Calculated properties

## Ti4CN3 (P-3m1)
GGA-PBEsol results
lowest optical phonon frequency at Γ (imaginary shown as negative): 141.5 cm-1
e-ph resistivity at 300 K (I ∥ ab): 33.12 uOhm cm
c-axis electron-phonon resistivity at 300 K: 13.24 uOhm cm
electron-phonon coupling parameter: 0.460
electron mean free path at 300 K: 5.989 nm

## 2H-TaSe2 (P63/mmc)
r2SCAN+D3(BJ) results
lowest optical phonon frequency at Γ (imaginary shown as negative): 17.69 cm-1

## half-Heusler MgPtSb (F-43m)
HSE12 results
lowest optical phonon frequency at Γ (imaginary shown as negative): 140.5 cm-1

## LaAuGa6 (P4/mmm), at 15 GPa
GGA-PBEsol results
lowest optical phonon frequency at Γ (imaginary shown as negative): 43.71 cm-1

## K2TeBr4 (I4/mmm)
GGA-PBEsol results
lowest optical phonon frequency at Γ (imaginary shown as negative): 35.48 cm-1
average ε∞: 3.696
zero-frequency electronic refractive index (directional average): 1.923
ne − no: -0.409

## HfZrAl2 (Amm2)
PET-OMAD-S (machine-learned potential) results
lowest optical phonon frequency at Γ (imaginary shown as negative): 114.7 cm-1

## BiBa4AsO8 (Cmmm), ε = +1.5% along [100], all other strain components zero
MACE-MPA-0 (machine-learned potential) results
lowest optical phonon frequency at Γ (imaginary shown as negative): -56.90 cm-1

## molybdenum boride MoB3 (R-3m), +2.4% (0001) biaxial strain
CHGNet 0.3.0 (machine-learned potential) results
lowest optical phonon frequency at Γ (imaginary shown as negative): 120.2 cm-1